Calculated properties

Compound, Space group, Case, Functional, Remark, Result
the aqueous cleavage of the In-N bond of In(OH)F(H2O)-NHIn(OH)2(H2O) (a cluster model of InN) by H3PO4, -, "3 further explicit waters, etchant at 1 mol/L, a path on which the metal first binds the new group", LC-ωPBE-D3(BJ)/SMD//B3LYP-D4, "this method missed its lab check; the metal has fewer neighbors than in many solids, so may react far more easily than its film; the metal may hold too few waters; ωB97M-V's barriers on metals are below measured ones; forms with a further bridge, which can be much lower, were left out", "Δ‡G at 25 °C (greatest increase from the reactants or any preceding local minimum, counting those off the path) 78.3 kJ mol⁻¹; log10 of the pseudo-first-order Eyring rate constant per bond in s⁻¹ at 25 °C and 1 mol/L etchant -0.9"
polar orthorhombic (Pca21) ZrO2 with Ba on 6.25% of the cation sites and Nb on 12.5% of the cation sites, -, "stress-free, one quasi-random Zr26Nb4Ba2O64 cell, uniform polarization reversal with the polar and spacer layers swapping roles", r2SCAN, not checked against measurements, "ferroelectric switching barrier 28.2 meV per formula unit; energy difference between the reversed and initial states at fixed dopant positions -11.9 meV per formula unit; ½ΔP on switching, c-axis component 46.1 μC/cm²"
Al2O3 on In3GaZn2O8 (both amorphous), -, added F atom (bonded to 1 Ga at 1.90 Å and 1 In at 2.24 Å with an angle of 111°; 1.2 Å into the amorphous In3GaZn2O8 from the interface) at an O vacancy with added F (charge +1; 1.2 Å into the amorphous In3GaZn2O8 from the interface) in a stack, r2SCAN ΔSCF on HSE06 geometries, atoms' shifts narrowly missed their lab check; one small model of the interface, "F 1s peak position (binding energy, amorphous In3GaZn2O8 VBM at zero, calibrated to one experimental peak) 683.92 eV"
the reaction Al(CH3CH(CH2)CH3)2Cl* → Al(CH3CH(CH2)CH3)Cl* + CH3CH(CH2)CH3* on Al-terminated Ni2Al3(10-11), -, -, rev-vdW-DF2, -, stretched Al-C bond length in the TS geometry (bond breaking) 2.79 Å; magnitude of the imaginary frequency at the transition state in the rigid-slab approximation 58 cm-1; net Bader charge of the adsorbate at the transition state -1.35 e; ΔE_ZPE‡ for the forward reaction 0.03 eV
RhAl, Pm-3m, "Fe diffusing by the vacancy mechanism, on Al's site, paired with a vacancy of Al, rich limits set by the pure elements or spontaneous vacancies, ignoring other compounds", RPBE on r2SCAN geometries, the same calculation in r2SCAN missed its lab check; diffusion in real samples may be far faster, "activation energy of diffusion with equilibrium vacancies, Rh-rich 2.42 eV; activation energy of diffusion with equilibrium vacancies, Al-rich 4.00 eV"
Si-precovered Ir(111) (7.8 Si per nm²) with adsorbed SiH(CH3)3, -, 1.03 nm² cell, rev-vdW-DF2, -, net QTAIM charge on the adsorbate -0.04 e; change in surface work function after adsorption -0.28 eV; maximum harmonic vibrational wavenumber of the adsorbate 3012 cm-1
F-terminated Si(110) (one F per surface Si atom), -, "etch step (*Si)SiF3 + H2O(g) → *SiH + SiF3(OH)(g) (H2O breaking the last Si-Si back bond; once the site has reacted with 2 F2), 1.25 nm² cell", r2SCAN+rVV10, -, outward dipole moment of the cell at the TS relative to the unreacted surface 0.32 e Å; Hirshfeld charge at the saddle point on the O atom taking part in the reaction -0.14 e; Hirshfeld charge at the saddle point on the H atom taking part in the reaction 0.15 e
amorphous ternary oxide containing indium and zinc in a mole ratio of 5 to 1, -, "H atom (of a hydroxyl; nearest O at 0.984 and 1.91 Å; its O has In at 2.23 Å (which has 6 O), In at 2.26 Å (5 O), In at 2.28 Å (5 O)) at interstitial H (charge +1; as a hydroxyl; nearest metals In at 2.4 Å, In at 2.6 Å, Zn at 2.8 Å, In at 2.8 Å and In at 2.8 Å)", HSE06 on r2SCAN geometries, "such values missed their lab check, which had only other elements; a learned potential made the glass", ²H quadrupole coupling constant C_Q 0.242 MHz; electric-field-gradient (EFG) asymmetry η 0.06
reaction Ru(CH3)Cp(CO)2* + O* → Ru(CH3)Cp(CO)* + CO2* on Ru(0001) precovered with 10.1 O per nm², -, 1.59 nm² cell, harmonic transition-state theory on rev-vdW-DF2, "this method missed its lab check on clean surfaces' barriers; the barrier may be too high, as the path starts above the reactants' lowest state; the barrier may be too low, as DFT didn't follow the whole path; DFT didn't follow the whole path; may be too fast, as any rise to the separated fragments isn't counted", "log10 of the forward rate constant in s⁻¹ at 200 °C, per site at unit coverages -4.7; log10 of the forward rate constant in s⁻¹ at 300 °C, per site at unit coverages -1.4; log10 of the forward rate constant in s⁻¹ at 400 °C, per site at unit coverages 1.0"
"OH-terminated m-HfO2(-111) (terminal OH: 2.3 nm⁻², bridging OH: 2.3 nm⁻²)", -, "C atom (bonded to 3 H and C; one of 4 alike) of intact adsorbed SiH2(NEt2)2, coverage 0.57 per nm²", r2SCAN ΔSCF on r2SCAN+rVV10 geometries, "its lab check passed, but had no case like this", "C 1s core ionization energy (relative to the vacuum level of the surface with no adsorbate, calibrated using one experimental peak) 289.48 eV"
amorphous ternary oxide containing indium and zinc in a mole ratio of 1 to 3, -, "O atom (bonded to 4 Zn; 2.88 Å from the defect) at interstitial H (charge +1; as a hydroxyl; nearest metals Zn at 2.4 Å, Zn at 2.4 Å, Zn at 2.6 Å, In at 2.6 Å and In at 2.9 Å)", HSE06 on r2SCAN geometries, such values missed their lab check; a learned potential made the glass, ¹⁷O C_Q 2.76 MHz
hydroxylated hexagonal La2O3(0001) surface at a coverage of 10.0 OH nm⁻², -, "C atom (bonded to 3 H and C; one of 2 alike) of intact adsorbed acetylacetone (enol), coverage 0.83 per nm²", r2SCAN on r2SCAN+rVV10 geometries, "one of several forms of this termination; the surface is metastable, as it has a lower form; at best metastable, as a reacted form is lower; a bond of the surface opens; a little less sure, as it converged slowly", "net Bader charge of the core-ionized carbon atom, core-hole charge included -1.08 e; Bader electrons gained by the adsorbate upon core-hole creation (overestimates the charge transfer) 0.18"
Ga dangling bond with two As and one O back-bond near the Al2O3/cation-terminated In0.5Ga0.5As(001) interface, -, "0.5 Å into the In0.5Ga0.5As from interface 1, the upper cation-terminated (001) face of In0.5Ga0.5As against Al2O3, total charge -1, reaction: Ga-H → H in one of that atom's back bonds", r2SCAN + transition-state theory with a kT/h prefactor, "one path at one site in one model; the bonds that change differ from those named; a carrier stays in the bands, so the reacting atoms have another charge; not checked against measurements", log10 of the zero-point-energy-corrected forward reaction frequency in Hz (s⁻¹) at 125 °C -3.3; log10 of the zero-point-energy-corrected forward reaction frequency in Hz (s⁻¹) at 400 °C 3.6
surface step Ni(CH2CHCH2)2* → Ni(CH2CHCH2)(CH2CHCH)* + H* on the Ni termination of δ-Ni2Si(100) (cell axes b < a < c) covered beforehand with 2.9 N(CH3)2 per nm², -, 1.05 nm² cell, harmonic transition-state theory on r2SCAN+rVV10//rev-vdW-DF2, "the same calculation in rev-vdW-DF2 missed its lab check on clean surfaces' barriers; the layer rearranges into a higher form than its reference, and a lower one may exist; an adsorbed state may be short-lived; may be too fast, as any rise to the separated fragments isn't counted", log10(kf/s⁻¹) at 200 °C 7.5; log10(kf/s⁻¹) at 300 °C 8.4; log10(kf/s⁻¹) at 400 °C 9.0
4H-SiC, -, "Ge-vacancy pair (Ge_Si–V_Si), on the hexagonal site of Si and the hexagonal site of Si, net spin 3 μB at charge -1 and 2 μB at charge -2, in a metastable form at charge -2", r2SCAN, "the spin is unsure; the pair isn't bound at some charges; from an extrapolated curve; such barriers missed their lab check, and real ones can be far lower", "classical e⁻ capture barrier (CCD curve crossing, q_initial = -1) 0.07 eV"
isolated Nb adatom at the A step of stepped Ni(111) (square microfacet), -, -, transition-state theory on r2SCAN+rVV10 with RPBE's prefactor, "this method missed its lab check on barriers; the adatom is metastable, as it's lower once it enters or rearranges the surface; only a scale, as the barrier is under 3 kT", hop frequency per pathway on the terrace at 25 °C 4.3e+11 s⁻¹; hop frequency per pathway on the terrace at 100 °C 6.4e+11 s⁻¹; hop frequency per pathway on the terrace at 250 °C 9.9e+11 s⁻¹; hop frequency per pathway on the terrace at 400 °C 1.3e+12 s⁻¹
amorphous In-Ga-Zn oxide (In:Ga:Zn = 1:3:2), -, "O atom (bonded to 1 In, 1 Ga and 2 Zn; 3.50 Å from the defect) at an O vacancy holding one H (charge +1; as H on metal; the missing O was bonded to 2 In, 1 Ga and 1 Zn; nearest metals In at 2.0 Å, Zn at 2.1 Å, In at 2.4 Å, Ga at 3.0 Å and Ga at 3.3 Å)", HSE06 on r2SCAN geometries, such values missed their lab check; a learned potential made the glass, ¹⁷O C_Q -2.70 MHz
rutile GeO2, -, "substitutional Sc on the Ge site (Sc_Ge), charge 0, spin 1/2, about Cs symmetry, nucleus: O with 2 Ge at 1.82 to 1.84 Å and 1 Sc at 2.02 Å, 2.86 Å from the atom with the most spin, mean of 2 alike", r2SCAN on HSE06 geometries, "the sign means little, as η is near 1", ¹⁷O nuclear quadrupole coupling e²Qq/h 5.37 MHz
oxygen interstitial near the heterointerface of an amorphous ZrO2 film on amorphous Al2O3, -, "0.2 Å into the amorphous Al2O3 from interface 2, bonded to 1 Al + 1 O + 2 Zr at charge 0, bonded to 1 Al + 2 Zr at charge -2", HSE06, one site in one model, "M_tot (spin) for charge state -2 0.00 μ_B; minimum bond length at the O atom (O–Al bond), charge state -2 1.928 Å; net atomic charge on the O atom from IAO population analysis, charge state -2 -0.79 e"
magnesium segregated at the Cu(111)∥C-terminated 3C-SiC(-1-1-1) coincidence interface, -, "one solute atom per 0.72 nm², matched at 13:9 surface cells, rotated by 13.9°, SiC strained by -1.4% and -1.4%", r2SCAN, "not checked against measurements; an idealized interface, with no sites tried inside the SiC; includes a transfer of charge that parted faces wouldn't have", solute segregation energy to the free SiC fracture surface relative to a substitutional site in bulk Cu (negative if bound) -2.06 eV
α-quartz SiO2, -, "N-Zr pair (N_O–Zr_Si), charge +2, spin 1/2, about C1 symmetry, nucleus: Si with 4 O at 1.58 to 1.74 Å, 2.74 Å from the atom with the most spin", DD-PBE0 on HSE06 geometries, -, site spin magnetisation (Voronoi-cell integration) 0.002 electrons
transformation of H2O plus TiF3(NH2) into NH3 plus TiF3(OH) under aqueous conditions, -, "undissociated molecules at 1 mol/L in pure water, no explicit solvent", PBE0-D3(BJ)/SMD//B3LYP-D4, checked against only a few measurements, Gibbs free energy of reaction at 25 °C -50.9 kJ mol⁻¹
amorphous ternary oxide containing gallium and zinc in a mole ratio of 1 to 5, -, "O atom (neighbours Zn at 1.93 Å (which has 4 O), Zn at 1.95 Å (3 O), Ga at 1.96 Å (4 O), Zn at 1.97 Å (4 O); 2.86 Å from the defect) at an O vacancy (charge +2; the missing O was bonded to 4 Zn; nearest metals Zn at 2.4 Å, Zn at 2.5 Å, Zn at 2.5 Å, Zn at 2.7 Å and Zn at 3.6 Å), 1 eV broadening, energy scale calibrated to ZnO's measured peak", LAK with a full core hole on r2SCAN geometries, such values missed their lab check; a learned potential made the glass, "E_onset (O K-edge, σ = 0.25 Mb) 532.28 eV; O K-edge XAS intensity-weighted average energy (IWAE, 528–548 eV) 538.99 eV; O K-edge XAS peak position (1st of 5 peaks) 534.7 eV; position of the 2nd of 5 oxygen K-edge absorption peaks 536.4 eV; O K-edge absorption peak energy (3rd of 5 peaks) 538.2 eV; oxygen K-edge absorption peak energy (4th of 5 peaks) 542.2 eV"
HfSiO4, I41/amd, "Sb on Hf's site, charge 0, spin 1/2, about D2d symmetry, nucleus: Hf with 8 O at 2.11 to 2.26 Å, 6.59 Å from the atom with the most spin, mean of 4 alike", r2SCAN on HSE06 geometries, this charge is never the stable one; the isotropic part lacks core polarization, A_iso(¹⁷⁷Hf) 3.56 MHz; dipolar ¹⁷⁷Hf hyperfine coupling constant T (A∥ = a_iso + 2T) 0.24 MHz